HSE12s run on yttrium cobalt germanide (YCoGe) (space group P4/nmm, No. 129) finished: density of states within about 0.4 eV of the Fermi level = 0.280 states/eV per atom
PET-MAD-S 1.6+D3(BJ) (machine-learned potential) run on SrSnF6 (space group R-3m) finished: shear modulus (Hill average) = 16.50 GPa, Young's modulus (Hill average) = 45.71 GPa, elastic constant C11 = 87.91 GPa, elastic constant C12 = 71.47 GPa, elastic constant C13 = 34.36 GPa, elastic constant C33 = 142.1 GPa
DFT-HSE06 run on InAl2P2Sb (space group P3m1, No. 156), constrained to the GaAl2P2Sb lattice finished: calculated band gap = 0.0 eV
DFT-PBEsol run on manganese tin sulfide (Mn2SnS4) (space group Cmmm, No. 65), sheared by +1.5% between the [010] and [100] axes finished: net moment = 0.0 μB/atom
PET-MAD-S 1.6+D3(BJ) (machine-learned potential) run on sodium lithium bismuth bromide (NaLi2BiBr6) (space group R-3, No. 148), biaxially strained by +1.5% in the (0001) plane finished: volume = 29 Å³/atom
DFT-HSE06 run on Ti-Ta-Ni compound Ti2TaNi (space group P4/mmm, No. 123) finished: calculated band gap = 0.0 eV
HSE06+D3(BJ) run on indium gallium sulfide (InGaS3) (space group Cmc21, No. 36), uniaxial [100] strain of -3% finished: lowest optical phonon at the zone centre (negative if imaginary) = 43.35 cm⁻¹
DFT-r2SCAN run on Ba2SeH2 (space group Fmmm, No. 69) finished: static permittivity = 13
DFT-r2SCAN run on Cu3PS4 (space group P-43m, No. 215), constrained to the Cu3PSe4 lattice finished: density of states within about 0.2 eV of the Fermi level = 0.179 states/eV per atom
DFT-PBEsol run on magnesium mercury zinc telluride (MgHg2ZnTe4) (space group Pmm2, No. 25) finished: calculated band gap = 0.3 eV
PET-MAD-S 1.6 (machine-learned potential) run on Nb-V-Al compound NbVAl6 (space group P4/mmm, No. 123) finished: bulk modulus = 125 GPa
DFT-PBEsol run on magnesium hafnium antimonide (MgHfSb) (space group P4/nmm, No. 129) finished: elastic constant C33 = 161.8 GPa, elastic constant C44 = 33.09 GPa, Drude plasma energy (mean over directions) = 3.156 eV, Drude plasma energy (in the basal plane) = 3.792 eV, Drude plasma energy (along c) = 1.064 eV, resistivity times mean free path, ρλ (mean over directions) = 30.80 10⁻¹⁶ Ω m²
r2SCAN+SOC run on IrRh3 (space group Pmmm) finished: volume = 14 Å³/atom
DFT-r2SCAN run on manganese boride (MnB2) (space group P63/mmc, No. 194) finished: density = 5.367 g/cm³, mean distance to the nearest neighbour = 1.852 Å, lattice constant a = 2.931 Å, lattice constant c = 12.73 Å, mean distance from the Mn site to its 10 nearest neighbours = 2.203 Å; vs expt.: MnB2 (P6/mmm): density 5.37 g/cm³ (X-ray density)
DFT-HSE06 run on Ti-Ru compound TiRu5 (space group Cmmm, No. 65) finished: energy of formation = -0.2 eV/atom
DFT-HSE06 run on HgZn5S4Te2 (space group R3, No. 146) (remark: without LO-TO splitting) finished: top optical phonon = 308 cm-1